Compound & Symmetry & System & Functional & Remark & Result & observed \\
\hline
Sn2Si3C4Ge & Cm & neutral Ge-on-Sn antisite (next to 3 C and 1 Ge), 30-atom cell & AM05 & - & DOS within ~0.4 eV of E$_{F}$ 0.139 states/eV per atom & - \\
tetragonal AgInS$_{2}$ & - & $\mathrm{In_{Ag}}^{×}$ center, 32-atom supercell, elemental reference states & SevenNet-0 (machine-learned potential) & - & E$_{form}$ -0.24 eV & - \\
ordered InP$_{0.5}$Sb$_{0.5}$(11-20) surface & R3m, No. 160 & thickness t = 6.6 Å & PBEsol & - & calculated band gap 0.26 eV & - \\
Ga2AlN3 & Imm2 & (010) surface, 14.2 Å film & PBE+D3(BJ) & - & ionization potential 5.87 eV & - \\
ScInAl$_{2}$O$_{6}$ & P-3m1, No. 164 & $\mathrm{Ge_{Al}}$ center, 1/6 substitution & PBE & doubtful: it includes the strain energy of another functional's geometry & ΔE$_{sub}$ 5.34 eV & - \\
CoAl & R-3m & (10-10) surface, 6.3 Å film & PBE & - & DOS within ~0.2 eV of E$_{F}$ 0.975 states/eV per atom; degree of spin polarisation around E$_{F}$ -37.66 % & - \\
LiNbO$_{2}$ & P6$_{3}$/mmc, No. 194 & $\mathrm{Li_{i}}^{×}$ center, 32-atom simulation cell, +1% equibiaxial strain parallel to (0001) & PBE & - & maximum host-atom displacement 0.325 Å & - \\
ordered In$_{0.5}$Ga$_{0.5}$P(11-20) surface & P3m1, No. 156 & thickness t = 6.0 Å & PBEsol+D3 & - & ionization potential 5.51 eV & - \\
TiSiN$_{2}$O(010) surface & Cc, No. 9 & thickness t = 5.8 Å & HSE06 & - & ionization potential 6.07 eV & - \\
GeSi$_{2}$C$_{2}$Sn(11-20) surface & P3m1, No. 156 & thickness t = 3.5 Å & MACE-MPA-0 (machine-learned potential) & - & surface energy σ 0.70 J m-2 & - \\
Li$_{2}$Ag$_{2}$Cl$_{3}$Br(11-20) surface & R3m, No. 160 & thickness t = 9.5 Å & HSE06+D3(BJ) & - & EA 3.41 eV & - \\
rutile VO$_{2}$(100) surface & P4$_{2}$/mnm, No. 136 & thickness t = 4.5 Å & PBE & doubtful: it includes the strain energy of another functional's geometry & surface energy σ 0.62 J m-2 & - \\
KO$_{3}$Br(11-20) surface & R3m, No. 160 & thickness t = 9.1 Å & HSE06 & - & ionization potential 7.53 eV & - \\
Si$_{4}$GeC$_{3}$ & P-43m, No. 215 & $\mathrm{C_{Si}}^{×}$ center, calculated in a cell of 32 atoms & PBE+D3(BJ) & doubtful & DOS within ~0.4 eV of E$_{F}$ 0.108 states/eV per atom & - \\
KLaTi$_{2}$O$_{6}$ & I-42m, No. 121 & - & MACE-MPA-0 (machine-learned potential) & without LO-TO splitting & highest phonon wavenumber at q = 0 (without LO–TO splitting) 784 cm⁻¹ & - \\
ZrTi$_{2}$N$_{3}$ & I4/mmm, No. 139 & - & LDA & - & DOS within ~0.2 eV of E$_{F}$ 0.389 states/eV per atom & - \\
ordered Hf$_{0.5}$Ti$_{0.5}$N & P4/mmm, No. 123 & $\mathrm{V_{N}}^{×}$ center (next to 4 Hf and 2 Ti), calculated in a cell of 32 atoms & LDA & - & DOS within ~0.4 eV of E$_{F}$ 0.404 states/eV per atom & - \\
ordered Sc$_{0.5}$In$_{0.5}$N & - & (110) thin film, approximately 9 Å thick, {100} in cubic notation, with aluminum replacing the outermost scandium & PBEsol & - & mean NN distance 2.159 Å; thickness excluding van der Waals radii 6.949 Å; nearest-neighbor distance between a substituted site and the rest of the film 1.937 Å & - \\
Zr$_{3}$Hg & Pm-3n, No. 223 & $\mathrm{N_{i}}^{×}$ center, 32-atom supercell, Hg-rich conditions & PBEsol & - & E$_{form}$ -1.83 eV & - \\
ordered Ga$_{0.2}$Al$_{0.8}$P(100) surface & I-4, No. 82 & thickness t = 13.0 Å & PBEsol & - & surface energy σ 1.55 J m-2 & - \\
CsKPO$_{3}$F & Pnma, No. 62 & - & SevenNet-0 (machine-learned potential) & - & bulk modulus 21 GPa & - \\
In$_{3}$GaTe$_{2}$Se$_{2}$ & P3m1, No. 156 & $\mathrm{Sb_{Se}}$ center (next to 3 Ga), 1/8 substitution & LDA & doubtful & total magnetic moment per cell 0.008 Bohr magnetons; largest local spin magnetic moment μ$_{spin}$ 0.000 Bohr magnetons & - \\
ordered Cd$_{0.5}$Zn$_{0.5}$O & R3m, No. 160 & $\mathrm{Cl_{O}}$ center (next to 3 Cd and 1 Zn), 1/14 substitution & PBE & - & ΔE$_{sub}$ 1.15 eV & - \\
RbCdScN$_{2}$ & Pmm2, No. 25 & $\mathrm{Cs_{Rb}}$ center, 1/6 substitution & PBE & - & ΔE$_{sub}$ 0.03 eV & - \\
InGaSeTe & P3m1, No. 156 & - & PBE+D3(BJ) & - & lattice parameter a 4.061 Å; c 16.78 Å & - \\
rhombohedral perovskite LaCrO3 & - & - & vdW-DF & - & largest local spin magnetic moment μ$_{spin}$ 2.601 Bohr magnetons & LaCrO3 (Pnma): ordered moment = 2.45 μB (for Cr, 4.2 K) \\
HfPdSi(010) surface & Pnma, No. 62 & thickness t = 7.7 Å & PBEsol & - & calculated band gap 0.00 eV & - \\
InGaO$_{3}$ & R32, No. 155 & - & PBE & - & Hill shear modulus 68.66 GPa; Young's modulus (Voigt–Reuss–Hill average) 181.8 GPa; single-crystal elastic constant C11 295.6 GPa; single-crystal elastic constant C12 150.1 GPa; single-crystal elastic constant C13 106.3 GPa; single-crystal elastic constant C33 245.1 GPa & - \\
NbMoSe$_{3}$Te & P3m1, No. 156 & $\mathrm{As_{Se}}$ center (site 1 of 3), 1/12 substitution & optB88-vdW & doubtful: the cells may differ in a second way, such as a distortion that only some of them made, so their differences needn't come from the stated change & ΔE$_{sub}$ 1.21 eV & - \\
Pt2CdZn & P4/mmm & (110) surface, 4.1 Å film & r²SCAN & - & surface energy σ 1.49 J m-2 & - \\
FeB-type LaSi & Pnma & (001) surface, 11.9 Å film & PBE+D3 & - & DOS within ~0.2 eV of E$_{F}$ 0.914 states/eV per atom & - \\
AgSbTeSe & I-4m2 & - & r²SCAN & - & DOS within ~0.4 eV of E$_{F}$ 0.367 states/eV per atom & - \\